First-principles data

With SevenNet-0 (machine-learned potential), we obtain for HfMoN2W2 (No. 99) an elastic modulus C44 of 81.57 GPa, a Poisson's ratio from the Hill-averaged bulk and shear moduli of 0.364, a longitudinal acoustic velocity (polycrystalline average) of 5.107 km s⁻¹, a transverse sound velocity v_t of the polycrystalline aggregate of 2.362 km s⁻¹ and a Debye temperature from elastic constants of 340.0 K.
With SevenNet-0 (machine-learned potential), we obtain for W3Ni2 (P4/mmm) an elastic modulus C44 of 77.89 GPa, a Poisson's ratio from the Hill-averaged bulk and shear moduli of 0.434, a longitudinal acoustic velocity (polycrystalline average) of 4.707 km s⁻¹, a transverse sound velocity v_t of the polycrystalline aggregate of 1.605 km s⁻¹ and a Debye temperature from elastic constants of 225.5 K.
Calculations on Mn6ScSi3Sn3 (No. 187) with PET-OMat-S (machine-learned potential) yield an elastic modulus C44 of 74.44 GPa.
With SevenNet-l3i5+D3(BJ) (machine-learned potential), we obtain for Al2AsP (No. 160) an elastic modulus C44 of 30.49 GPa.
With MACE-MPA-0 (machine-learned potential), we obtain for Al2NP (No. 156) an elastic modulus C44 of 53.89 GPa, a Poisson's ratio from the Hill-averaged bulk and shear moduli of 0.300, a Vickers hardness (empirical model) of 8.209 GPa, a longitudinal acoustic velocity (polycrystalline average) of 8.395 km s⁻¹, a transverse sound velocity v_t of the polycrystalline aggregate of 4.485 km s⁻¹ and a Debye temperature from elastic constants of 602.2 K.
With PET-MAD-S 1.6+D3(BJ) (machine-learned potential), we obtain for Ga8Se7S (P3m1) an elastic modulus C44 of 9.69 GPa.
With PBEsol, we obtain for HgLuSn (No. 216) an elastic modulus C44 of 1.50 GPa, an unscreened plasma energy averaged over polarisation directions of 5.160 eV, a ρ × λ (directional average) of 12.33 10⁻¹⁶ Ω m², a Poisson's ratio from the Hill-averaged bulk and shear moduli of 0.483, a longitudinal acoustic velocity (polycrystalline average) of 2.522 km s⁻¹ and a transverse sound velocity v_t of the polycrystalline aggregate of 0.451 km s⁻¹.
With PET-OMat-S (machine-learned potential), we obtain for C2HfSi (No. 160) (remark: doubtful: the cell is unstable against strain in DFT) an elastic modulus C44 of 20.65 GPa and a Poisson's ratio from the Hill-averaged bulk and shear moduli of 0.349.
Calculations on B2 AgSc (No. 221) with SCAN yield an elastic modulus C44 of 52.53 GPa, a Poisson's ratio from the Hill-averaged bulk and shear moduli of 0.318, a longitudinal acoustic velocity (polycrystalline average) of 4.661 km s⁻¹, a transverse sound velocity v_t of the polycrystalline aggregate of 2.408 km s⁻¹ and a Debye temperature from elastic constants of 298.0 K.
Calculations on titanium monocarbide (TiC) (No. 225) (on the lattice of HfC) with AM05 yield an elastic modulus C44 of 134.8 GPa, a Poisson's ratio from the Hill-averaged bulk and shear moduli of 0.124, a longitudinal acoustic velocity (polycrystalline average) of 7.601 km s⁻¹, a transverse sound velocity v_t of the polycrystalline aggregate of 4.978 km s⁻¹ and a Debye temperature from elastic constants of 705.2 K. As measured, unstrained TiC (phase not stated) has a Poisson's ratio of 0.19 (near-stoichiometric).
With PET-OMat-S (machine-learned potential), we obtain for FeIn2O6Ti (No. 187) an elastic modulus C44 of 69.86 GPa.
Calculations on ClNPt2 (No. 115) with LDA yield an elastic modulus C44 of 2.24 GPa, a Poisson's ratio from the Hill-averaged bulk and shear moduli of 0.451, a longitudinal acoustic velocity (polycrystalline average) of 3.870 km s⁻¹, a transverse sound velocity v_t of the polycrystalline aggregate of 1.160 km s⁻¹ and a Debye temperature from elastic constants of 160.8 K.
With PET-OMat-S (machine-learned potential), we obtain for TiSi2C3 (I-4m2) an elastic modulus C44 of 43.31 GPa.
Calculations on AlCa2NbO6 (No. 123) with MACE-MPA-0 (machine-learned potential) yield an elastic modulus C44 of 72.07 GPa.
Calculations on EuPd2PAs (P4mm) with SevenNet-l3i5 (machine-learned potential) yield an elastic modulus C44 of 25.21 GPa.
With PET-OMAD-S (machine-learned potential), we obtain for Hg4SSeTe2 (No. 160) an elastic modulus C44 of 10.40 GPa, a Poisson's ratio from the Hill-averaged bulk and shear moduli of 0.375, a longitudinal acoustic velocity (polycrystalline average) of 2.781 km s⁻¹, a transverse sound velocity v_t of the polycrystalline aggregate of 1.244 km s⁻¹ and a Debye temperature from elastic constants of 133.4 K.